According to rev-vdW-DF2//r²SCAN+rVV10, the reaction O-H* + MoO2Cl2 → O-MoO2Cl* + HCl at a full inhibitor layer of (dimethylamino)trimethylsilane (bound by SiMe3(NMe2) + H* → SiC3H9* + C2H7N; 2.5 per nm²) on SiO2(101) (α-cristobalite, 4.9 single SiOH/nm²) (1.63 nm² of surface per supercell) (remark: not checked against measurements) has a transition-state energy relative to the separated reactants of 0.75 eV, a surface reaction barrier starting from the adsorbed state of 1.05 eV, a ΔE_rxn (separated reactants → adsorbed products) of 0.30 eV and an energy of the separated products relative to the separated reactants of 0.22 eV.

At the RPBE//r²SCAN+rVV10 level, the reaction Ru(cymene)(chd) → C16H21Ru* + H* (by C-H scission; Ru(cymene)(chd) = (1,3-cyclohexadiene)(p-cymene)ruthenium) on Ru (0001), bare (1.01 nm² of surface per supercell) (remark: r2SCAN+rVV10 missed its lab check on barriers; a higher saddle may lie on the way; crowded by its periodic images) shows a transition-state energy relative to the separated reactants of 1.77 eV.

At the r²SCAN+rVV10 level, the reaction Hf(NMe2)4 → C8H23HfN4* + H* (by C-H scission; Hf(NMe2)4 = tetrakis(dimethylamido)hafnium) at a full inhibitor layer of pyrrole (bound by pyrrole → C4H4N* + ½ H2; 4.7 per nm²) on W (110), bare (1.48 nm² of surface per supercell) (remark: not checked against measurements; an unconfirmed saddle) shows a transition-state energy relative to the separated reactants of 1.04 eV, a surface reaction barrier starting from the adsorbed state of 2.15 eV and a shift of the transition-state energy by the inhibitor, inhibited less uninhibited surface, each at its best site of 4.66 eV.

According to HSE06-D3(BJ)//r²SCAN+rVV10, the reaction O-[C4H12NSi]* + Ru(EtCp)2 → O-Ru(EtCp)* + [C4H12NSi]EtCp (Ru(EtCp)2 = bis(ethylcyclopentadienyl)ruthenium) at a full inhibitor layer of bis(dimethylamino)dimethylsilane (bound by SiMe2(NMe2)2 + H* → SiC4H12N* + C2H7N; 1.8 per nm²) on amorphous Al2O3 with 7.2 OH/nm² (1.11 nm² of surface per supercell) (remark: not checked against measurements; from a constrained structure, not a true saddle; one patch of a glass that a learned potential made; the slab has a lower form) has a transition-state energy relative to the separated reactants of 5.62 eV and a surface reaction barrier starting from the adsorbed state of 6.38 eV.

According to rev-vdW-DF2//r²SCAN+rVV10, the reaction O-[C4H12NSi]* + MoO2Cl2 → O-MoOCl2(O[C4H12NSi])* at a full inhibitor layer of bis(dimethylamino)dimethylsilane (bound by SiMe2(NMe2)2 + H* → SiC4H12N* + C2H7N; 2.0 per nm²) on β-Si3N4(0001) with 6.0 OH and 6.0 NH per nm² (1.50 nm² cell) (remark: not checked against measurements; from a constrained structure, not a true saddle; the slab has a lower form) has a transition-state energy relative to the separated reactants of 1.86 eV and a surface reaction barrier starting from the adsorbed state of 2.39 eV.

At the optB88-vdW//r²SCAN+rVV10 level, the reaction [C6H6N]* + Hf(NMe2)4 → NMe2* + [C6H6N]Hf(NMe2)3 (Hf(NMe2)4 = tetrakis(dimethylamido)hafnium) at a full inhibitor layer of aniline (bound by aniline → C6H6N* + ½ H2; 4.5 per nm²) on TiN (100), bare (1.78 nm² of surface per supercell) (remark: not checked against measurements; from a constrained structure, not a true saddle) shows a transition-state energy relative to the separated reactants of 3.53 eV.

At the rev-vdW-DF2//r²SCAN+rVV10 level, the reaction [C2H5S]* + HfCl4 → Cl* + [C2H5S]HfCl3 at a full inhibitor layer of ethanethiol (bound by EtSH + OH* → C2H5S* + H2O; 3.3 per nm²), less one molecule per cell, on amorphous HfO2 with 6.7 OH/nm² (1.19 nm² of surface per supercell) (remark: not checked against measurements; from a constrained structure, not a true saddle; one patch of a glass that a learned potential made; the true top may be higher) shows a transition-state energy relative to the separated reactants of -0.75 eV and a surface reaction barrier starting from the adsorbed state of 0.92 eV.

According to rev-vdW-DF2//r²SCAN+rVV10, the reaction Mo(cht)(CO)3 → Mo(cht)(CO)2* + CO* (Mo(cht)(CO)3 = tricarbonyl(cycloheptatriene)molybdenum) at a full inhibitor layer of trimethoxy(propyl)silane (bound by Si(nPr)(OMe)3 → SiC5H13O2* + CH2O* + ½ H2; 2.0 per nm²), less one molecule per cell, on Mo (110), bare (1.54 nm² of surface per supercell) (remark: not checked against measurements; a spectator ligand has slipped on or left its metal; an unconfirmed saddle; the inhibitors move aside, over an unknown barrier) has a transition-state energy relative to the separated reactants of -5.35 eV and a shift of the transition-state energy by the inhibitor, inhibited less uninhibited surface, each at its best site of -0.41 eV.